Computed values

formula	case	functional	remark	E$_{TS}$ − E(separated reactants) [eV]	activation barrier relative to the adsorbed state [eV]	shift of the transition-state energy by the inhibitor, inhibited less uninhibited surface, each at its best site [eV]	adsorbed-product state energy with respect to the isolated reactants [eV]
amorphous SiO$_2$ with 4.1 OH/nm²	reaction O-H* + Mo(PhEt)2 → O-Mo(PhEt)(PhEt·H)* (Mo(PhEt)2 = bis(ethylbenzene)molybdenum) at a full inhibitor layer of acetic acid (bound by AcOH + OH* → C2H3O2* + H2O; 3.4 per nm²), supercell area of 1.45 nm²	rev-vdW-DF2//r2SCAN+rVV10	not checked against measurements; a spectator ligand has slipped on or left its metal; one patch of a glass that a learned potential made; the slab has a lower form	1.36	1.92	1.40	1.45